At the transition-state theory on optB88-vdW//r2SCAN+rVV10 (no better than guessing on published processes) level, the initial uptake of tricarbonyl(2,3-dimethylbutadiene)ruthenium with no inhibitor on bare Ru(0001) versus methylated amorphous SiO2 (a model of SiOCH), with 2.8 Si-CH3 and 1.4 OH per nm² (precursor at 10 Pa) (remark: r2SCAN+rVV10 missed its lab check on sticking probabilities; first steps on ideal surfaces, not a film's selectivity; one patch of a glass that a learned potential made; the slab may have a lower form; this approach missed its lab check on selectivity; uptake on Ru(0001) may be too high; uptake on SiOCH may be too low) shows a log10 of the uptake rate on Ru(0001) over that on SiOCH (150 °C) of 10.5.